triclinic La₂MgMoO₆ (space group P-1), (1-11) facet, outermost layer 2 O, subsurface O / r²SCAN+U / μ_loc (topmost Mo atoms) 0.93 Bohr magnetons
rhombohedral BaSeF₆ (space group R-3m), (11-20) facet, outermost layer 2 F, subsurface BaSeF₂, from the bulk band edges / r²SCAN / CBM depth below vacuum 2.40 eV
orthorhombic Sb2Se3 (space group Pnma), Sb vacancy, site 4c at 0.03 0.25 0.17 / r²SCAN+rVV10 with HSE06 band edges (remark: further charges may be stable) / transition level ε(3-/+) measured from the VBM 0.54 eV / transition level ε(3-/+) measured down from the CBM 0.87 eV
tetragonal CaNiCoF₆ (space group P4₂nm), (100) facet, outermost layer 2 F, subsurface F / r²SCAN+U / γ_surf 0.70 J m⁻²
AgBiP2S6 (space group P-1), (10-1) surface, ending in S over S, S, S and AgBi / r²SCAN+rVV10 / γ_surf 0.36 J m⁻²
ZnTe, O interstitial migration, 2- charge state / r²SCAN (remark: this method missed its lab check) / activation energy for 3D migration 1.91 eV
HfZr4N (space group C2/c), neutral N vacancy, N-rich / r²SCAN / ΔE_f without atomic relaxation 4.15 eV / total magnetic moment change ΔM 0.0 Bohr magnetons
corundum Al₂O₃, Ca interstitial migration, 2+ charge state / RPA+ on r²SCAN's orbitals (remark: this method missed its lab check) / activation energy for 3D migration 3.31 eV
hexagonal K₂HfH₆ (space group P-62m), Nb substituting for Hf / HSE06 / transition level ε(0/+) measured from the VBM 3.85 eV / transition level ε(0/+) measured down from the CBM 1.03 eV / transition level ε(-/0) measured from the VBM 4.14 eV / transition level ε(-/0) measured down from the CBM 0.75 eV
monoclinic Zn₄(P₂S₆)₃ (space group C2/m), Br substituting for S, 8j site at (0.08, 0.35, 0.34) / HSE06 / transition level ε(0/+) measured from the VBM 1.60 eV / transition level ε(0/+) measured down from the CBM 1.17 eV / transition level ε(-/0) measured from the VBM 1.70 eV / transition level ε(-/0) measured down from the CBM 1.07 eV
monoclinic Sr₂Bi₂O₂Se₃ (space group C2/m), (001) facet, outermost layer a half layer of Se, subsurface Bi, from the bulk band edges / r²SCAN / CBM depth below vacuum 3.32 eV
orthorhombic CaBiO(CO₃)F (space group Pcca), O vacancy, 4d site at (0.25, 0, 0.0) / r²SCAN with HSE06 band edges (remark: further charges may be stable; The perfect crystal gains by a distortion that a defect or a carrier set off in another calculation, so it is probably unstable at 0 K, and these numbers are for the undistorted form) / transition level ε(0/2+) measured from the VBM 2.94 eV / transition level ε(0/2+) measured down from the CBM 1.10 eV
shandite Rh₃Sn₂S₂, (0001) facet, outermost layer Sn, subsurface S / r²SCAN / work function φ 4.42 eV
2H delafossite CuAlO₂, Si substituting for Al / r²SCAN with HSE06 band edges / transition level ε(0/+) measured from the VBM 3.37 eV / transition level ε(0/+) measured down from the CBM 0.12 eV
K3La(AsO4)2 (space group P21), (100) surface, ending in K over O, from the bulk band edges / r²SCAN / VBM depth below vacuum 5.35 eV
Sr2Al6O11 (space group Pnnm), O vacancy, site 8h at 0.15 0.95 0.16 / DD-RSH-CAM (remark: further charges may be stable) / ZPL (h⁺ capture at q = +1) 4.89 eV / relaxation energy E_rel (hole capture, initial charge +1) 2.08 eV / average phonon energy for hole capture in charge state +1 62 meV / classical hole capture barrier from the configuration coordinate diagram (initial charge +1) 0.95 eV / free-to-bound emission peak (radiative hole capture, initial q = +1) 2.81 eV / free-to-bound emission linewidth at room temperature (hole capture in charge state +1) 0.92 eV
M'-type YTaO₄, neutral Ta vacancy, Ta-rich growth conditions / r²SCAN / ΔE_f without atomic relaxation 19.09 eV / total magnetic moment change ΔM 1 Bohr magnetons
tetragonal Cu₂GaAlTe₄ (space group I-4), Si substituting for Ga, under the most favorable growth conditions for the defect / r²SCAN+rVV10 with HSE06 band edges / formation energy in the +1 charge state with the Fermi level at the valence band maximum 0.06 eV / formation energy in the 0 charge state with the Fermi level at the valence band maximum 1.18 eV / formation energy in the -1 charge state with the Fermi level at the valence band maximum 2.31 eV
wurtzite CdS (space group P6₃mc), Ag substituting for Cd / r²SCAN+rVV10 with HSE06 band edges (remark: further charges may be stable) / N_unpaired (q = 0) 1 / N_unpaired (q = -1) 0.00
tetragonal MnNi₆Ge (space group P4/mmm), (100) facet, outermost layer a half layer of NiGe, subsurface 2 Ni / r²SCAN / mean of the two principal surface stresses (tension positive) 2.0 N/m
Al4CO4 (space group Cmc21), interstitial O / r²SCAN with HSE06 band edges (remark: further charges may be stable) / transition level ε(2-/0) measured from the VBM 3.49 eV / transition level ε(2-/0) measured down from the CBM 1.69 eV
shcherbinaite (V₂O₅), interstitial H atom / r²SCAN+rVV10 with HSE06 band edges / ZPL (h⁺ capture at q = 0) 2.44 eV / relaxation energy E_rel (hole capture, initial charge 0) 0.30 eV / average phonon energy for hole capture in charge state 0 100 meV / lower limit on the Huang–Rhys factor for hole capture by a center of charge 0 3.0 / classical hole capture barrier from the configuration coordinate diagram (initial charge 0) 3.88 eV / free-to-bound emission peak (radiative hole capture, initial q = 0) 2.15 eV
tetragonal Zn₂SnSiAs₄ (space group I-4), (001) facet, outermost layer a half layer of As, subsurface ZnSn, from the bulk band edges / HSE06 / VBM depth below vacuum 5.31 eV
monoclinic Ca₃YTi₄O₁₂ (space group Pm), (001) facet, outermost layer 2 O, subsurface Y / r²SCAN / work function φ 2.99 eV